Computed values

1. diamond cubic Si (space group #227), substitutional Se complexed with substitutional Te, charge +1, spin 1/2, about C3v symmetry, nucleus: Si with 4 Si at 2.36 Å, 5.81 Å from the atom with the most spin, mean of 6 alike: DD-PBE0 on HSE06 geometries (remark: probably depends on the cell's size; sensitive to the k-mesh; the isotropic part lacks core polarization) isotropic ²⁹Si hyperfine coupling a -16.3 MHz, axial ²⁹Si hyperfine coupling b (A∥ = a + 2b) -0.42 MHz
2. 3C-SiC, Fe at the Si position, 3C polytype, charge +2, spin 1, about Td symmetry, nucleus: Si with 4 C at 1.88 to 1.89 Å, 4.37 Å from the atom with the most spin, mean of 6 alike: r2SCAN on HSE06 geometries (remark: may be spin-contaminated; the isotropic part lacks core polarization) isotropic ²⁹Si hyperfine coupling a -0.64 MHz, axial ²⁹Si hyperfine coupling b (A∥ = a + 2b) -0.23 MHz